[r2SCAN+U] KPbCeCl6 (P-31c, #163): μ_0M_s = 0.038 T
[DFT (r2SCAN)] BaNiIn (C2/m, #12): L* value = 76, CIELAB a* = 1, CIELAB b* (+ yellow, − blue) = 4, C* value in CIELAB color space = 4
[DFT (r2SCAN)] CuInS2 (Pnma): C44 = 25.4 GPa, C55 = 31.5 GPa, C66 = 26.7 GPa
[DFT (r2SCAN)] EuHAsO4 (P2/c): volume per atom = 12 A^3/atom
[r2SCAN+U] Ca2NiRhO6 (C2/m, #12): E_form = -1.9 eV atom⁻¹
[DFT (r2SCAN)] Zr5Sn3P (P63/mcm, #193): Zr 4d orbital occupancy per atom = 3.2, mean energy of the filled zirconium 4d states measured from the Fermi level = -1.99 eV, Sn 5s orbital occupancy per atom = 1.3, mean energy of the filled tin 5s states measured from the Fermi level = -7.84 eV, Sn 5p orbital occupancy per atom = 3.0, mean energy of the filled tin 5p states measured from the Fermi level = -2.63 eV
[DFT (r2SCAN)] BaIn2GaSn (Imm2, #44): L* value = 81, CIELAB a* = 0.00, CIELAB b* (+ yellow, − blue) = -3, C* value in CIELAB color space = 3
[DFT (r2SCAN)] CsRbCu2F8 (I-4): conduction-band effective mass = 1.90 m_0
[DFT (r2SCAN)] BaSr2Pd2 (P4/mbm, #127): average Bader charge of Ba = 0.62 e, average Bader charge of Sr = 1.24 e, average Bader charge of Pd = -1.55 e
[r2SCAN+U] Cs2PuI4Br2 (C2/m, #12): abs(C_Q) for I = 331 MHz, max. NQR freq. (I) = 98.1 MHz, V_zz at the Br nucleus = 10.2 ×10²¹ V/m², Br-site field-gradient asymmetry parameter = 0.23, abs(C_Q) for Br = 75.8 MHz, max. NQR freq. (Br) = 38.2 MHz
[DFT (r2SCAN)] Pu3Cl3F5 (P-62m, #189): absolute local spin moment on Pu including SOC = 4.54 Bohr magnetons, total spin magnetic moment with spin-orbit coupling = 15.53 μB per formula unit
[r2SCAN+rVV10] C9H7ClN2O2 (P-1, #2): shortest H–N distance = 1.01 angstrom, shortest C–H distance = 1.07 angstrom, minimum C–C interatomic distance = 1.20 angstrom, shortest O–N distance = 1.24 angstrom, shortest C–N distance = 1.34 angstrom, shortest C–Cl distance = 1.74 angstrom